1. SnCeBr6 in C2/m: r2SCAN+rVV10 shifted to the HSE06 gap refractive index at 589 nm for light polarized at 50° to a 2.05, refractive index at 589 nm at 34° to the c axis 2.83, refractive index nb at 589 nm 2.16
2. Bi2YLi3S6 in C2/m: r2SCAN shifted to the HSE06 gap refractive index at 589 nm normal to the ab plane 2.92, na(589 nm) 3.11, refractive index nb at 589 nm 3.11